Computed values

[r²SCAN+rVV10] Sc3AsTe3 (P63/m): mean phonon frequency = 147 cm-1, Debye temperature ΘD based on the mean phonon frequency ⟨ω⟩ = 283 K, widest gap in the phonon density of states = 0 cm-1, zero-point energy (ZPE) = 27.4 meV atom⁻¹, constant-volume specific heat (Cv, 298 K) = 0.281 J/(g K)
[r2SCAN meta-GGA] Ta4Ir5Sb5 (tantalum iridium antimonide) (I-4): average phonon frequency of the Ta atoms = 151 cm-1, average phonon frequency of the Ir atoms = 146 cm-1, average phonon frequency of the Sb atoms = 160 cm-1